Simulation summary

AlInHgSe4 (I-4)
functional: r2SCAN+rVV10
crystal density: 5.71 g cm⁻³
energy relative to competing phases: 2 meV per atom
energy of cohesion: 3.26 eV atom⁻¹

orthorhombic TiGdO3, neutral O vacancy
functional: DFT (r2SCAN)
change in net spin moment caused by a single vacancy: 0.00 μB